## Li₂BaCaP₂ (lithium barium calcium phosphide) (P3̄m1, trigonal), (112̄0) surface, film thickness 11.0 Å
LDA results
remark: doubtful: it includes the strain energy of another functional's geometry
surface energy per unit area: 0.83 J/m^2

## Cu4Al (P-3m1), (10-11) surface, 9.0 Å film
EAM (force field) results
surface energy per unit area: 1.31 J/m^2

## ZrPd5Zn4 (P4/mmm), (101) surface, 11.8 Å film
r²SCAN results
surface energy per unit area: 1.71 J/m^2

## Ta₁₀W intermetallic (C2/m, monoclinic), (001) surface, film thickness 6.2 Å
PET-OMat-S (machine-learned potential) results
surface energy per unit area: 2.64 J/m^2

## V₃Se₄ (vanadium selenide) (C2/m, monoclinic), (010) surface, film thickness 8.3 Å
HSEsol results
remark: not the ground state; doubtful: it includes the strain energy of another functional's geometry
surface energy per unit area: 0.57 J/m^2

## Co5Cu2 (Immm), (100) surface, 4.9 Å film
PBEsol results
surface energy per unit area: 2.58 J/m^2

## Zr₄C₂TeSe (P6̄m2, hexagonal), (112̄0) surface, film thickness 8.7 Å
r2SCAN+SOC results
remark: doubtful: it includes the strain energy of another functional's geometry
surface energy per unit area: 1.82 J/m^2

## Sc₂Zr₂O₇ (scandium zirconium oxide) (C2/m, monoclinic), (110) surface, film thickness 10.6 Å
rigid-ion Morse (force field) results
remark: doubtful: the cells may differ in a second way, such as a distortion that only some of them made, so their differences needn't come from the stated change
surface energy per unit area: 0.50 J/m^2